At the PET-MAD-S 1.6 (machine-learned potential) level, Cs2WOBr2Cl3 (space group Fmm2) shows a polycrystalline shear modulus in the Voigt-Reuss-Hill approximation of 6.20 GPa, a Young's modulus (Voigt–Reuss–Hill average) of 15.64 GPa, a highest Γ-point phonon frequency of the simulation cell of 986.0 cm-1, a mixing energy relative to Cs2WOBr5 and Cs2WOCl5 in the I4mm structure of 1.550 meV atom⁻¹, a Poisson's ratio from the Hill-averaged bulk and shear moduli of 0.260 and a polycrystalline longitudinal sound velocity of 2.108 km/s.